First-principles data

r²SCAN+rVV10 predicts that triclinic MnPS₄ (P1̄) has a formation energy of -0.55 eV/atom.
PBE predicts that monoclinic LaTaO₄ (C2/c) has a formation energy of -3.23 eV/atom.
r2SCAN gives LiReO3 (Pnma) a formation energy of -1.85 eV/atom.
r2SCAN predicts that orthorhombic Zn₃MnS₄ (Pmc2₁) has a formation energy of -1.01 eV/atom.